DFT results

HISS predicts that Y incorporated on the Zr sublattice (Y_Zr) in zirconium orthosilicate (No. 141) (net spin 2 μB at charge +1 and 1 μB at charge 0) (remark: such values missed their lab check) has a ħω_eff, charge state q = +1, along the +1/0 configuration coordinate of 38 meV, a Franck–Condon shift dFC in charge state 0, from the geometry of charge state +1 of 1.56 eV, a dimensionless Huang–Rhys coupling constant S for the defect relaxing in charge state 0 from its charge +1 geometry of 32, a ħω_eff, charge state q = 0, along the +1/0 configuration coordinate of 44 meV and an emission linewidth at 0 K for electron capture by the +1 charge state of 0.67 eV. HISS predicts that C on Si's site in beta-Si3N4 (P63/m) (net spin 1 μB at charge +1 and 0 μB at charge 0) (remark: one vibration describes it poorly; such values missed their lab check) has a ħω_eff, charge state q = +1, along the +1/0 configuration coordinate of 44 meV, a dimensionless Huang–Rhys coupling constant S for the defect relaxing in charge state 0 from its charge +1 geometry of 22, a ħω_eff, charge state q = 0, along the +1/0 configuration coordinate of 76 meV and an emission linewidth at 0 K for electron capture by the +1 charge state of 0.44 eV. DFT (r2SCAN) predicts that La incorporated on the Zr sublattice (La_Zr) in ordered Hf0.5Zr0.5O2 (No. 7) (net spin 2 μB at charge +1 and 1 μB at charge 0) (remark: the same atoms are lower as another defect; one charge would lose its carrier to a band; such values missed their lab check) has a ħω_eff, charge state q = +1, along the +1/0 configuration coordinate of 24 meV, a Franck–Condon shift dFC in charge state 0, from the geometry of charge state +1 of 0.90 eV, a dimensionless Huang–Rhys coupling constant S for the defect relaxing in charge state 0 from its charge +1 geometry of 23, a ħω_eff, charge state q = 0, along the +1/0 configuration coordinate of 31 meV and an emission linewidth at 0 K for electron capture by the +1 charge state of 0.43 eV. DFT (r2SCAN) predicts that a N–In defect pair (N_i–In_Ga) in gallium(III) nitride (net spin 1 μB at charge +2 and 2 μB at charge +1) (remark: the pair isn't bound at some charges; one charge would lose its carrier to a band; such values missed their lab check) has a ħω_eff, charge state q = +2, along the +2/+1 configuration coordinate of 31 meV, a Franck–Condon shift dFC in charge state +1, from the geometry of charge state +2 of 0.80 eV, a dimensionless Huang–Rhys coupling constant S for the defect relaxing in charge state +1 from its charge +2 geometry of 19, a ħω_eff, charge state q = +1, along the +2/+1 configuration coordinate of 38 meV and an emission linewidth at 0 K for electron capture by the +2 charge state of 0.48 eV. hybrid DFT (HSE06) gives a vacancy–Hf defect pair (V_Ga–Hf_In) in IGZO (No. 10) (with its cations ordered, on the In site with 6 O neighbours at a mean 2.19 Å, net spin 1 μB at charge +1 and 2 μB at charge 0, in a metastable form at charge +1) (remark: may be a broken-symmetry spin state; one charge is never the lowest (negative U); such values missed their lab check) a ħω_eff, charge state q = +1, along the +1/0 configuration coordinate of 25 meV, a Franck–Condon shift dFC in charge state 0, from the geometry of charge state +1 of 1.05 eV, a dimensionless Huang–Rhys coupling constant S for the defect relaxing in charge state 0 from its charge +1 geometry of 31, a ħω_eff, charge state q = 0, along the +1/0 configuration coordinate of 28 meV and an emission linewidth at 0 K for electron capture by the +1 charge state of 0.46 eV. DFT (r2SCAN) gives N incorporated on the O sublattice (N_O) in monoclinic zirconium oxide (No. 14) (on the O site with 4 Zr neighbours at a mean 2.21 Å, net spin 1 μB at charge 0 and 0 μB at charge -1, in a metastable form at charge 0) (remark: one charge is never the lowest (negative U); such values missed their lab check) a ħω_eff, charge state q = 0, along the 0/-1 configuration coordinate of 34 meV, a Franck–Condon shift dFC in charge state -1, from the geometry of charge state 0 of 1.09 eV, a dimensionless Huang–Rhys coupling constant S for the defect relaxing in charge state -1 from its charge 0 geometry of 23, a ħω_eff, charge state q = -1, along the 0/-1 configuration coordinate of 41 meV and an emission linewidth at 0 K for electron capture by the 0 charge state of 0.55 eV.